* orthorhombic tridymite (SiO₂) in C222₁, +1.6% uniaxial strain along [100], other dimensions held: non-SCC DFTB (tight binding) energy difference ΔE with respect to the unstrained lattice 0.669 meV per atom, axial stress under uniaxial loading (tensile positive) 0.993 GPa
* tetragonal Sn₂CdBeP₄ in I-4: r2SCAN+D3(BJ) hole effective mass (harmonic mean over directions) 0.216 m_e